Calculated properties

Compound; Space group; Theory; Result
PdPtSn2S6; No. 8; r²SCAN+rVV10; formation energy -0.48 eV per atom
GaAlBi2; Ama2; PBEsol; "lattice constant a 8.993 Å; lattice constant b 8.971 Å; lattice constant c 12.63 Å; density 6.711 g/cm³; mean distance to the nearest neighbour 2.740 Å"
Zr8SiC3; No. 166; SevenNet-l3i5 (machine-learned potential); volume 19.4 Å³ per atom
Cu3VS3Te; No. 160; r2SCAN; electron effective mass 1.69 electron masses